First-principles data

| formula | symmetry | case | theory | remark | result |
|---|---|---|---|---|---|
| CoIn8 | P31m | Mg substituting for In (next to 9 In), 1 in 24 | vdW-DF-cx | doubtful: it includes the strain energy of another functional's geometry | substitution energy E_sub -0.1 eV |
| Zr2Zn3In3 | Pmmm | Hf substituting for Zr, 1 in 8 | DFT (r2SCAN) | - | substitution energy E_sub 0.5 eV |
| Zr2Pt3Se10 | C2/m | sheet, 2 layers | r2SCAN+D3(BJ) | - | average nearest-neighbor distance ⟨d_NN⟩ 2.560 Å; z_max − z_min of the atomic positions 9.354 Å; average layer-to-layer distance 5.974 Å |
| monoclinic AgHS | No. 12 | selenium on the sulfur site, sublattice concentration 1/16 | r2SCAN+D3(BJ) | - | substitution energy E_sub 0.4 eV |
| cubic Sr₄Zn | No. 221 | neutral strontium monovacancy (12-fold site), strontium-rich, 35 atoms/cell | BEEF-vdW | doubtful: it includes the strain energy of another functional's geometry | E_f 0.8 eV |
| orthorhombic Al₇P₂As₅ | No. 44 | neutral arsenic monovacancy (site 3 of 3), supercell of 28 atoms | DD-RSH-CAM | - | computed largest energy gap near the Fermi level 0.773 eV; computed HOMO-LUMO energy gap ΔE_HL 0.415 eV; total spin magnetic moment of the cell 1 μB; largest atomic spin magnetic moment 0.093 μB |
| monoclinic CaAgF₄ | No. 15 | neutral silver monovacancy, supercell size: 24 atoms, reference: pure elements | DFT (r2SCAN) | doubtful | E_f 2.6 eV |
| SrZnAsF | - | slab cut parallel to the (100) plane, around 8 Å in thickness | vdW-DF2 | - | electron affinity χ 3.1 eV |
| monoclinic Hf₂NbWC₄ | No. 12 | (010) facet, film thickness 6.3 Å | DFT-PBEsol | - | density of electronic states g(E) within roughly 0.2 eV on either side of the Fermi level 0.439 states/eV per atom |
| tetragonal PdPtGe | No. 129 | - | DFT (r2SCAN) | - | density of electronic states g(E) within roughly 0.4 eV on either side of the Fermi level 0.182 states/eV per atom |
| tetragonal NbRh₂Pt | No. 123 | tantalum on the niobium site, sublattice concentration 1/8 | optB88-vdW | - | density of electronic states g(E) within roughly 0.4 eV on either side of the Fermi level 0.588 states/eV per atom |
| tetragonal Ta₂Ir₂AlSb | No. 122 | (110) facet, film thickness 4.3 Å | TASK | - | electron work function 4.0 eV |